alpha-quartz silicon dioxide, S replacing O adjacent to Zr replacing Si (S$_{O}$–Zr$_{Si}$), -1 charge state, S = 1/2, symmetry close to C1 | r2SCAN on HSE06 geometries | net spin on all the O atoms: 0.25 electrons | net spin on all the S atoms: 0.06 electrons | net spin on all the Si atoms: 0.07 electrons | net spin on all the Zr atoms: 0.62 electrons
a Ge dangling bond (backed by two Si and one Ge) near the interface of SiO2 on relaxed Si0.75Ge0.25(001), 1.4 Å into the Si0.75Ge0.25 from interface 1, total charge 0, reaction: Ge• + H2O → Ge-OH + H | HISS (remark: one path at one site in one model; the bonds that change differ from those named; the released atom ends up bonded, not free; the products have a lower arrangement; not checked against measurements) | reaction energy (final less initial state): 0.82 eV